Computed values

Task: estimate the PET-OMAD-S (machine-learned potential) result for tetragonal ordered InP0.8As0.2 (I-4m2, tetragonal).
Answer: formation energy -0.20 eV atom⁻¹

Q: What does HSE06 give for hexagonal La2NiCuGe2 (P-6m2, hexagonal)?
A: The formation energy is -0.76 eV atom⁻¹.

Task: estimate the PBEsol result for monoclinic BaPtAs2 (P2/m, monoclinic).
Answer: formation energy -0.85 eV atom⁻¹

Q: What does r2SCAN give for orthorhombic CaZr2SO8 (Cmmm, orthorhombic)?
A: The formation energy is -2.55 eV atom⁻¹.

Q: What does SevenNet-0 (machine-learned potential) give for tetragonal SrCaSi (P4_2/mmc, tetragonal)?
A: The formation energy is -0.38 eV atom⁻¹.

Task: estimate the PBEsol result for tetragonal AgIn4AlSe8 (P-42m, tetragonal).
Answer: formation energy -0.51 eV atom⁻¹

Q: What does LDA give for BiSbTe5 (Cm)?
A: The formation energy is 0.02 eV atom⁻¹.

Q: What does LDA+SOC give for trigonal Sc2YAlN4 (P3m1, trigonal)?
A: The formation energy is -1.79 eV atom⁻¹.

Task: estimate the WC result for tetragonal Ca3ZnN2O (P4/mmm, tetragonal) (remark: doubtful: it includes the strain energy of another functional's geometry).
Answer: formation energy -1.41 eV atom⁻¹

Q: What does optB86b-vdW give for InTaO4 (C2/m) (remark: doubtful: it includes the strain energy of another functional's geometry)?
A: The formation energy is -2.49 eV atom⁻¹.

Task: estimate the PBEsol result for Cs2Li4LaAcAs4 (C2/m).
Answer: formation energy -0.89 eV atom⁻¹

Task: estimate the HSE06 result for orthorhombic CsRb2KH4 (Cmmm, orthorhombic).
Answer: formation energy -0.18 eV atom⁻¹